First-principles data

When a Si dangling bond (backed by three C) with added SH near the interface of SiO2 on the polar faces of 4H-SiC (model 3) (0.7 Å into the 4H-SiC from interface 1, the Si face, (0001), of 4H-SiC against SiO2) is calculated with DFT-r2SCAN (remark: one site in one model; one charge is only metastable; a lower structure may be missing; the carrier is trapped on other atoms nearby; its depth differs with its charge; the same calculation in HSE06 missed its lab check), the transition level above valence band of 4H-SiC (0/-1) is 2.95 eV.